Calculated properties

(001)-oriented orthorhombic AlBeNa3Si2O8 surface (space group P21212), BeO2-terminated, with 2 Na beneath / r2SCAN meta-GGA / filled surface states above valence top: 0.59 eV / empty surface states below conduction bottom: 0.98 eV / tensile surface stress averaged over directions: -1.2 N/m